| Formula | Case | Functional | Remark | Highest Hirshfeld spin population on one ethylmethylamido ligand | Hirshfeld spin population on the hydroxo ligand |
|---|---|---|---|---|---|
| gaseous As(NEtMe)2(OH)⁻ | doublet, anion of: bis(ethylmethylamino)(hydroxy)arsine | ωB97X-D3(BJ) | the ion is at best metastable | 0.15 | 0.12 |